1. Ni(001) on LaScO3(100) (orthorhombic perovskite structure): r2SCAN+rVV10 (remark: this method failed a lab check: a work of adhesion's change between two substrates) work of separation 1.78 J/m², work of adhesion (at most twice the metal's surface energy) 1.78 J/m², contact angle 113 degrees
2. Rh(001) on ZnGa2O4(001) (spinel structure): r2SCAN+rVV10 with HSE06 band edges electron barrier 1.49 eV
3. NiGe(001) contact to Ge(001) with tin substituted for germanium at the interface, 1.03×10¹⁴ per cm²: HSE (remark: the Fermi level reaches a band edge; a coarse k-mesh; an idealized interface; the same calculation in r2SCAN failed its lab check) shift of the electron barrier (doped less clean) 0.00 eV
4. cubic Si(111) covered by hexagonal Cr2AlC(0001): r2SCAN+rVV10 with HSE06 band edges (remark: this method failed a lab check: a barrier's change between two metals on one substrate) electron barrier 0.26 eV, hole barrier 0.85 eV
5. monoclinic PbTi3O7(001)/cubic CaF2(111) heterointerface: r2SCAN+rVV10 with HSE06 band edges valence offset (film less substrate) 3.42 eV, conduction offset (film less substrate) -2.79 eV
6. cubic CsF(110)/orthorhombic AlInN2(100) [wurtzite (11-20)]: r2SCAN+rVV10 work of separation 1.04 J/m², shortest distance across 1.75 Å, interface dipole -3.78 eV
7. junction between Al0.5Ga0.5As0.125Sb0.875 and In0.875Ga0.125As, (001) orientation, at the in-plane lattice constant of In0.8125Ga0.1875As: HSE06 + SOC electron barrier from the first layer into the second -1.264 eV, hole barrier from the first layer into the second 0.405 eV, calculated first layer's gap 1.210 eV, calculated second layer's gap 0.350 eV
8. largely disordered Ba3Ni gate electrode on amorphous HfO2, with 4.5 interfacial O atoms per nm²: r²SCAN (remark: a learned potential made the glass; this method failed its lab check) effective work function 3.325 eV